Computed values

r²SCAN run on NiY2BaO5 (Immm) finished: net moment = 0.00 μB/atom
r²SCAN+rVV10 run on KBiCu2S3 (P-1) finished: energy of formation = -0.60 eV/atom
r²SCAN run on pyrite-type RuS2 (Pa-3) finished: net moment = 0.00 μB/atom
r²SCAN+rVV10 run on CsZn4As3 (P4/mmm) finished: calculated least direct gap = 0.18 eV
r²SCAN run on In5Ir2Sc4 (Pbam) finished: volume = 20.8 Å³/atom
the Boltzmann equation for a metal (r²SCAN, scaled by Ziman's formula, with PBEsol's spin-orbit correction) run on Pb3In3Au4 (P3m1) finished: phonon-limited resistivity at 77 K by Ziman's formula in r2SCAN, with any correction for spin-orbit coupling = 7.07 μΩ cm
r²SCAN run on Pd2YSi (Pnma) finished: energy of formation = -1.00 eV/atom
r²SCAN+rVV10 run on Ba4Bi2O (I4mm) finished: energy of formation = -1.73 eV/atom
r²SCAN+U run on Ti2In2O7 (Fd-3m) finished: volume = 11.2 Å³/atom
a thermal average over PBEsol's bands (fitted to HSE06's) run on RbNa2NbO4 (I-42m) finished: electrons' conductivity mass on HSE06's bands = 0.650 mₑ
r²SCAN run on In5IrMg (P4/mmm) finished: energy of formation = -0.14 eV/atom
HSE run on ZnHoCsTe3 (Cmcm) finished: lattice thermal conductivity along a at 300 K by the Boltzmann equation in HSE06 = 1.27 W/(m K), lattice thermal conductivity along b at 300 K by the Boltzmann equation in HSE06 = 0.28 W/(m K), lattice thermal conductivity along c at 300 K by the Boltzmann equation in HSE06 = 0.70 W/(m K), free path beyond which half of the heat is carried at 300 K by the Boltzmann equation in HSE06 = 9.5 nm, mean lattice thermal conductivity with one isotope of each element at 300 K by the Boltzmann equation in HSE06 = 0.76 W/(m K), share of the heat-carrying phonons' scattering that is by four-phonon collisions at 300 K by the Boltzmann equation in HSE06 = 17.1 %
the Boltzmann equation for a metal (on r²SCAN's electron-phonon coupling, with PBEsol's spin-orbit correction) run on HfScN2 (R-3m) finished: mean free path of electrons at 300 K in r2SCAN, with any correction for spin-orbit coupling = 9.7 nm, phonon-limited resistivity at 300 K = 11.17 μΩ cm, resistivity at 300 K of a square wire 8 nm wide in r2SCAN, with any correction for spin-orbit coupling = 25.1 μΩ cm, Drude lifetime of the electrons at 300 K in r2SCAN, with any correction for spin-orbit coupling = 9.6 fs, ratio of the highest to the lowest resistivity by direction in r2SCAN, with any correction for spin-orbit coupling = 1.01, phonon-limited resistivity at 300 K along the best direction in r2SCAN, with any correction for spin-orbit coupling = 11.06 μΩ cm
r²SCAN run on pyrite-type PbO2 (Pa-3) finished: density = 10.24 g/cm³, energy above competing phases = 34 meV/atom, cohesive energy = 3.72 eV/atom, states at Fermi level = 0.05 per eV per atom; vs lab value: PbO2 (P42/mnm): density 9.4 g/cm³ (298 K), cohesive energy 232 kcal/mol
GGA-PBEsol run on AlCoFeTi (F-43m), temperature: 300 (remark: without scattering by electrons) finished: lattice thermal conductivity in its best direction at 300 K by the Boltzmann equation in PBEsol = 55.30 W/(m K), mean lattice thermal conductivity with one isotope of each element at 300 K by the Boltzmann equation in PBEsol = 61.60 W/(m K), lattice thermal conductivity along a at 300 K by the Boltzmann equation in PBEsol = 55.30 W/(m K), lattice thermal conductivity along b at 300 K by the Boltzmann equation in PBEsol = 55.30 W/(m K), lattice thermal conductivity along c at 300 K by the Boltzmann equation in PBEsol = 55.30 W/(m K)
derived from AMSET without the carriers' screening of phonons (r²SCAN's bands fitted to HSE06's, with spin-orbit coupling), and from the phonons' Boltzmann equation (r²SCAN) run on Bi2In4S9 (P-3c1) finished: peak figure of merit with electrons at 300 K for the calculated lattice = 0.0453